Calculated properties

An O atom (bonded to 2 Zr at 2.11 to 2.18 Å and 1 W at 2.11 Å; 1.8 Å from the defect's centre; 2.0 Å into the orthorhombic Hf0.5Zr0.5O2 from the electrode's outer plane that the polarization points towards) at an O vacancy (2.1 Å into the orthorhombic Hf0.5Zr0.5O2 from the electrode's outer plane that the polarization points towards) in a stack of slab of orthorhombic Hf0.5Zr0.5O2 between the (001) faces of two tungsten electrodes, with a further 6.0 O atoms per square nanometre was studied in r2SCAN ΔSCF (remark: atoms' shifts narrowly missed their lab check; one small model of the interface; the stack has a lower, rebuilt form), where its O 1s BE shift vs. the same atom without the defect equals 0.41 eV. Within r2SCAN ΔSCF on r2SCAN+rVV10 geometries, an O atom (bonded to C; accepting an H bond from O; one of 5 alike) of intact adsorbed Mo(CO)6 on hydroxylated m-HfO2(-111) with 2.3 terminal OH, 2.3 bridging OH and 2.3 H2O per nm² (adsorbed at a surface density of 0.76 × 10¹⁴ per cm²) (remark: not checked against measurements) is found to have a core-level O 1s binding-energy shift relative to O bonded to C in gaseous hexacarbonylmolybdenum of -0.47 eV, an initial-state part of the O 1s shift (relative to O bonded to C in gaseous hexacarbonylmolybdenum) of 0.34 eV and a final-state (screening) part of the O 1s shift (relative to O bonded to C in gaseous hexacarbonylmolybdenum) of -0.81 eV. An O atom (in C2H6GaO; bonded to H and Ga, and to Ga of the surface; donating an H bond to O) of the adsorbed product of the step O-GaEt2* + H2O → O-GaEt(OH)* + C2H6 (earlier: GaEt3 binds at O-H and loses Et as C2H6) on amorphous InGaZnO4 bearing 6.9 OH groups per square nanometer (adsorbed at a surface density of 0.86 × 10¹⁴ per cm²) was studied in PBEsol ΔSCF on r2SCAN+rVV10 geometries (remark: not checked against measurements; one small patch, and a learned potential made the glass; the surface is metastable, as it has a lower form; the product may have lower forms), where its XPS chemical shift of O 1s vs. O bonded to 2 H in H2O(g) equals -3.60 eV. An O atom (bonded to 1 C at 1.24 Å and 1 In at 2.28 Å with an angle of 128°; bonded to the added C; 1.5 Å into the amorphous InGaZn4O7 from the interface) at C on O's site with added H (charge +7; 2.8 Å into the amorphous InGaZn4O7 from the interface) in a stack of a-Al2O3-coated a-InGaZn4O7 was studied in r2SCAN ΔSCF on HSE06 geometries (remark: atoms' shifts narrowly missed their lab check; one small model of the interface; includes a wider rearrangement of the stack; an unsure alignment; atoms move off their sites), where its O 1s binding energy shift relative to the average inside the defect-free amorphous InGaZn4O7 equals 2.76 eV.